Simulation summary

We ran DFT-PBEsol on AlGaSe5 (I-4) and found that its elastic constant C33 is 95.44 GPa, its elastic constant C44 is 19.84 GPa, its Poisson's ratio (Hill average) is 0.152, its longitudinal speed of sound in a polycrystal is 3.435 km/s, its transverse speed of sound in a polycrystal is 2.201 km/s and its elastic Debye temperature is 250.4 K.
We ran DFT-PBEsol on Hf4AlSiC2 (P-6m2) and found that its elastic constant C33 is 283.6 GPa, its elastic constant C44 is 123.8 GPa, its Poisson's ratio (Hill average) is 0.210, its longitudinal speed of sound in a polycrystal is 5.397 km/s, its transverse speed of sound in a polycrystal is 3.270 km/s and its elastic Debye temperature is 429.7 K.
When ScCu₂In₃ (P6/mmm) is calculated with hybrid DFT (HSE06), the elastic constant C33 is 142.3 GPa, the elastic constant C44 is 39.13 GPa, the Poisson's ratio (Hill average) is 0.301, the longitudinal speed of sound in a polycrystal is 4.123 km/s, the transverse speed of sound in a polycrystal is 2.198 km/s and the elastic Debye temperature is 269.2 K.
When CaBa₂Br₆ (R-3m) is calculated with rVV10, the elastic constant C33 is 14.73 GPa, the elastic constant C44 is 8.86 GPa and the Poisson's ratio (Hill average) is 0.335.
When Rh₂PdZn₃ (P4/mmm) is calculated with DFT-PBEsol, the elastic constant C33 is 254.9 GPa, the elastic constant C44 is 107.6 GPa, the Poisson's ratio (Hill average) is 0.319, the longitudinal speed of sound in a polycrystal is 5.258 km/s, the transverse speed of sound in a polycrystal is 2.714 km/s and the elastic Debye temperature is 381.8 K.
We ran DFT (r2SCAN) on BaMg₂As₂ (I4/mmm) and found that its elastic constant C33 is 74.79 GPa, its elastic constant C44 is 12.07 GPa, its Poisson's ratio (Hill average) is 0.279, its longitudinal speed of sound in a polycrystal is 4.186 km/s, its transverse speed of sound in a polycrystal is 2.316 km/s and its elastic Debye temperature is 259.9 K.
When TiNiGe (P-62m) is calculated with DFT-PBEsol, the elastic constant C33 is 260.9 GPa, the elastic constant C44 is 114.9 GPa, the highest zone-centre vibration of the computed cell is 313.0 cm⁻¹, the Poisson's ratio (Hill average) is 0.288, the longitudinal speed of sound in a polycrystal is 6.292 km/s and the transverse speed of sound in a polycrystal is 3.436 km/s.
We ran DFT-PBEsol on GaSiP (R3m) and found that its elastic constant C33 is 193.6 GPa, its elastic constant C44 is 46.52 GPa, its Poisson's ratio (Hill average) is 0.235, its Vickers hardness (empirical estimate) is 8.381 GPa, its longitudinal speed of sound in a polycrystal is 6.717 km/s and its transverse speed of sound in a polycrystal is 3.951 km/s.
When BaRu₂GeP (I4mm) is calculated with DFT-PBEsol, the elastic constant C33 is 72.00 GPa, the elastic constant C44 is 54.66 GPa, the Drude plasma energy (mean over directions) is 3.532 eV, the Drude plasma energy (in the basal plane) is 3.121 eV, the Drude plasma energy (along c) is 4.237 eV and the resistivity times mean free path, ρλ (mean over directions) is 19.51 10⁻¹⁶ Ω m².
When Cu₂HgPbS₄ (I-42m) is calculated with DFT-PBEsol, the elastic constant C33 is 84.96 GPa, the elastic constant C44 is 27.02 GPa, the Poisson's ratio (Hill average) is 0.366, the longitudinal speed of sound in a polycrystal is 3.873 km/s, the transverse speed of sound in a polycrystal is 1.781 km/s and the elastic Debye temperature is 214.4 K.
We ran DFT-PBEsol on SrLaPt₂As₂ (P-3m1) and found that its elastic constant C33 is 113.6 GPa, its elastic constant C44 is 34.54 GPa, its Drude plasma energy (mean over directions) is 3.539 eV, its Drude plasma energy (in the basal plane) is 4.310 eV, its Drude plasma energy (along c) is 0.649 eV and its resistivity times mean free path, ρλ (mean over directions) is 27.88 10⁻¹⁶ Ω m².
We ran DFT-PBEsol on Ir₂TiAl₄ (R-3m) and found that its elastic constant C33 is 303.2 GPa, its elastic constant C44 is 61.82 GPa, its Poisson's ratio (Hill average) is 0.331, its longitudinal speed of sound in a polycrystal is 5.544 km/s, its transverse speed of sound in a polycrystal is 2.784 km/s and its elastic Debye temperature is 375.0 K.
When Y₃ScC₂S₂ (P3m1) is calculated with DFT-PBEsol, the elastic constant C33 is 244.7 GPa, the elastic constant C44 is 80.26 GPa, the Poisson's ratio (Hill average) is 0.223, the longitudinal speed of sound in a polycrystal is 6.874 km/s, the transverse speed of sound in a polycrystal is 4.103 km/s and the elastic Debye temperature is 519.2 K.
We ran DFT-PBEsol on silver hexafluoroantimonate (R-3) and found that its elastic constant C33 is 13.93 GPa, its elastic constant C44 is 8.82 GPa, its Poisson's ratio (Hill average) is 0.140, its longitudinal speed of sound in a polycrystal is 1.590 km/s, its transverse speed of sound in a polycrystal is 1.028 km/s and its elastic Debye temperature is 128.9 K.
When Hf₄ZnSnN₂ (P-6m2) is calculated with DFT-PBEsol, the elastic constant C33 is 251.9 GPa, the elastic constant C44 is 103.8 GPa, the Poisson's ratio (Hill average) is 0.254, the longitudinal speed of sound in a polycrystal is 4.814 km/s, the transverse speed of sound in a polycrystal is 2.765 km/s and the elastic Debye temperature is 364.6 K.
When KZn₂BO₃Br₂ (R32) is calculated with DFT-PBEsol, the elastic constant C33 is 28.58 GPa, the elastic constant C44 is 6.62 GPa, the Poisson's ratio (Hill average) is 0.320, the longitudinal speed of sound in a polycrystal is 3.969 km/s, the transverse speed of sound in a polycrystal is 2.041 km/s and the elastic Debye temperature is 242.5 K.
We ran HISS on CaScCu₂Ga₂ (P-3m1) and found that its elastic constant C33 is 105.2 GPa, its elastic constant C44 is 32.49 GPa, its Poisson's ratio (Hill average) is 0.209, its longitudinal speed of sound in a polycrystal is 5.064 km/s, its transverse speed of sound in a polycrystal is 3.073 km/s and its elastic Debye temperature is 379.8 K.
When Mg₂SeTe (P4/mmm) is calculated with DFT-PBEsol, the elastic constant C33 is 112.0 GPa, the elastic constant C44 is 34.37 GPa, the Poisson's ratio (Hill average) is 0.229, the longitudinal speed of sound in a polycrystal is 4.798 km/s, the transverse speed of sound in a polycrystal is 2.846 km/s and the elastic Debye temperature is 329.4 K.
We ran DFT-PBEsol on Sc3Ru2Al (P4/mmm) and found that its elastic constant C33 is 157.2 GPa, its elastic constant C44 is 60.67 GPa, its Drude plasma energy (mean over directions) is 5.157 eV, its Drude plasma energy (in the basal plane) is 5.471 eV, its Drude plasma energy (along c) is 4.461 eV and its resistivity times mean free path, ρλ (mean over directions) is 11.23 10⁻¹⁶ Ω m².
When lithium hexafluoroplumbate (P-31m) is calculated with DFT-PBEsol, the elastic constant C33 is 98.41 GPa, the elastic constant C44 is 43.20 GPa, the Poisson's ratio (Hill average) is 0.259, the longitudinal speed of sound in a polycrystal is 4.290 km/s, the transverse speed of sound in a polycrystal is 2.447 km/s and the elastic Debye temperature is 359.4 K.
We ran DFT-PBEsol on SrPdZn₄ (P-6m2) and found that its elastic constant C33 is 142.1 GPa, its elastic constant C44 is 34.56 GPa, its Poisson's ratio (Hill average) is 0.332, its longitudinal speed of sound in a polycrystal is 4.042 km/s, its transverse speed of sound in a polycrystal is 2.025 km/s and its elastic Debye temperature is 258.7 K.
We ran DFT-PBEsol on LaZnGe2Si (I4mm) and found that its elastic constant C33 is 170.3 GPa, its elastic constant C44 is 34.27 GPa, its Drude plasma energy (mean over directions) is 5.869 eV, its Drude plasma energy (in the basal plane) is 6.964 eV, its Drude plasma energy (along c) is 2.518 eV and its resistivity times mean free path, ρλ (mean over directions) is 13.18 10⁻¹⁶ Ω m².
When LiYOS (P4/nmm) is calculated with DFT-PBEsol, the elastic constant C33 is 111.9 GPa, the elastic constant C44 is 23.85 GPa, the Poisson's ratio (Hill average) is 0.276, the longitudinal speed of sound in a polycrystal is 5.758 km/s, the transverse speed of sound in a polycrystal is 3.204 km/s and the elastic Debye temperature is 428.6 K.
When Ca2Zn2SiAl (P-6m2) is calculated with DFT-PBEsol, the elastic constant C33 is 45.13 GPa, the elastic constant C44 is 43.17 GPa, the Drude plasma energy (mean over directions) is 4.263 eV, the Drude plasma energy (in the basal plane) is 3.915 eV, the Drude plasma energy (along c) is 4.887 eV and the resistivity times mean free path, ρλ (mean over directions) is 15.21 10⁻¹⁶ Ω m².
We ran hybrid DFT (HSE06) on KCdYF6 (P312) and found that its elastic constant C33 is 20.20 GPa, its elastic constant C44 is 11.07 GPa, its Poisson's ratio (Hill average) is 0.302, its longitudinal speed of sound in a polycrystal is 3.461 km/s, its transverse speed of sound in a polycrystal is 1.844 km/s and its elastic Debye temperature is 229.9 K.
We ran DFT-PBEsol on Ba₃HfZr₂O₉ (P-3m1) and found that its elastic constant C33 is 281.9 GPa, its elastic constant C44 is 111.5 GPa, its Poisson's ratio (Hill average) is 0.247, its longitudinal speed of sound in a polycrystal is 6.545 km/s, its transverse speed of sound in a polycrystal is 3.794 km/s and its elastic Debye temperature is 513.7 K.
We ran DFT-PBEsol on La₂InGe (P4/mmm) and found that its elastic constant C33 is 84.77 GPa, its elastic constant C44 is 29.39 GPa, its Poisson's ratio (Hill average) is 0.290, its longitudinal speed of sound in a polycrystal is 3.753 km/s, its transverse speed of sound in a polycrystal is 2.041 km/s and its elastic Debye temperature is 226.0 K.
We ran DFT-PBEsol on NiZnSi (P4₂/mmc) and found that its elastic constant C33 is 248.8 GPa, its elastic constant C44 is 46.90 GPa, its Drude plasma energy (mean over directions) is 6.598 eV, its Drude plasma energy (in the basal plane) is 6.914 eV, its Drude plasma energy (along c) is 5.917 eV and its resistivity times mean free path, ρλ (mean over directions) is 8.106 10⁻¹⁶ Ω m².
When Nb3W5 (I-4m2) is calculated with DFT-PBEsol, the elastic constant C33 is 455.8 GPa, the elastic constant C44 is 99.53 GPa, the Poisson's ratio (Hill average) is 0.316, the longitudinal speed of sound in a polycrystal is 5.243 km/s, the transverse speed of sound in a polycrystal is 2.721 km/s and the elastic Debye temperature is 358.1 K.
We ran DFT-PBEsol on HfTi₂C₃ (P3m1) and found that its elastic constant C33 is 237.4 GPa, its elastic constant C44 is 20.90 GPa, its Poisson's ratio (Hill average) is 0.422, its longitudinal speed of sound in a polycrystal is 5.727 km/s, its transverse speed of sound in a polycrystal is 2.104 km/s and its elastic Debye temperature is 296.8 K.
We ran DFT-PBEsol on barium metaphosphate (P-31m) and found that its elastic constant C33 is 228.7 GPa, its elastic constant C44 is 48.28 GPa, its Poisson's ratio (Hill average) is 0.273, its longitudinal speed of sound in a polycrystal is 7.323 km/s, its transverse speed of sound in a polycrystal is 4.094 km/s and its elastic Debye temperature is 597.2 K.
We ran N12 on Mg₂CdZnO₄ (R-3m) and found that its elastic constant C33 is 311.9 GPa, its elastic constant C44 is 66.70 GPa, its Poisson's ratio (Hill average) is 0.291, its longitudinal speed of sound in a polycrystal is 6.726 km/s, its transverse speed of sound in a polycrystal is 3.651 km/s and its elastic Debye temperature is 560.1 K.